polar orthorhombic (Pca21) Hf0.5Zr0.5O2 with Sr on 3.12% of the cation sites and compensating vacancies on 1.56% of the O sites, clamped to the polar phase's (111) plane at -2% biaxial strain, in its own lowest orientation, one quasi-random Zr16Hf15SrO63 cell
functional: r²SCAN
remark: not checked against measurements
minimum pseudocubic lattice parameter: 5.024 Å
intermediate pseudocubic lattice parameter: 5.070 Å
long-axis lattice parameter of the pseudocubic cell: 5.230 Å

La-substituted polar orthorhombic HfO2 with La on 6.25% of cation sites and 1.56% of the O sites vacant to compensate it, film constrained in plane to the (111) net of the polar phase, biaxially strained by -3%, own lowest-energy orientation, alloy modeled by one Hf30La2O63 SQS
functional: r²SCAN
remark: not checked against measurements
minimum pseudocubic lattice parameter: 5.030 Å
intermediate pseudocubic lattice parameter: 5.074 Å
long-axis lattice parameter of the pseudocubic cell: 5.218 Å

Sc-doped antipolar o-ZrO2 (Pbca), Sc on 6.25% of cation sites, 1.56% compensating and 3.12% uncompensated V_O as fractions of O sites, zero stress, one Zr30Sc2O61 special quasirandom structure (SQS)
functional: GGA-PBEsol
remark: not checked against measurements
minimum pseudocubic lattice parameter: 5.021 Å
intermediate pseudocubic lattice parameter: 5.060 Å
long-axis lattice parameter of the pseudocubic cell: 5.234 Å

antipolar o-ZrO2 (Pbca), in-plane cell vectors of the polar phase's (101) plane scaled by -3% biaxial strain, own orientation of lowest energy
functional: r²SCAN
remark: not checked against measurements
minimum pseudocubic lattice parameter: 4.920 Å
intermediate pseudocubic lattice parameter: 5.083 Å
long-axis lattice parameter of the pseudocubic cell: 5.266 Å